Computed values

Cl occupying the oxygen site in amorphous 1:1:4 In-Ga-Zn oxide; DD-PBE0 (remark: a learned potential made the glass; not checked against measurements; a lower hop is often missed; one hop doesn't show how mobile it is); standard deviation across sites of the lowest single-hop activation energy of Cl, charge +1 0.48 eV